r2SCAN run on Na4Br2IClF4 [Amm2] (remark: without LO-TO splitting) finished: ω_max(Γ) = 398 cm⁻¹
N12 run on LaHgS2 [Pmma] (remark: without LO-TO splitting) finished: ω_max(Γ) = 222 cm⁻¹
MACE-MPA-0 (machine-learned potential) run on A15 Ta3Au [Pm-3n], +1% biaxial strain in the (001) plane, other dimensions held (remark: without LO-TO splitting) finished: ω_max(Γ) = 87 cm⁻¹
PET-MAD-S 1.6 (machine-learned potential) run on RbAuH2 [R-3m] (remark: doubtful: it relaxed to a cell whose proportions differ from the given one's by over 8%; without LO-TO splitting) finished: ω_max(Γ) = 1993 cm⁻¹